Crystal; Symmetry; System; experimental value; Method; Remark; Result
wurtzite aluminum antimonide; -; -; AlSb (F-43m): hole mass = 0.4 m_e; PBE+D3; -; hole mass (harmonic mean over directions) 0.224 m_e
Ge3Si3N8; Imm2; -; -; GGA-PBE; -; hole mass (harmonic mean over directions) 0.760 m_e
ZnSc2TiO6; R3; -; -; LDA; -; hole mass (harmonic mean over directions) 1.570 m_e
TlYTe2; I4/mcm; -; -; r²SCAN; doubtful; hole mass (harmonic mean over directions) 0.445 m_e
lanthanum yttrium oxide; C2/m; -3% (001) biaxial strain, out-of-plane dimension fixed; -; GGA-PBEsol; -; "hole mass (harmonic mean over directions) 1.963 m_e; energy relative to the unstrained cell 30.46 meV/atom; mean in-plane stress, positive in tension -11.44 GPa"
B2Te5; I4/m; -; -; RPBE; doubtful; hole mass (harmonic mean over directions) 0.431 m_e
In2GaAlO6; P-6m2; -1.6% uniaxial strain along [0001]; -; SCAN; doubtful; hole mass (harmonic mean over directions) 1.868 m_e
Zr3PtS8; R-3m; -3% (11-20) biaxial strain, out-of-plane dimension fixed; -; GFN1-xTB (tight binding); -; hole mass (harmonic mean over directions) 0.984 m_e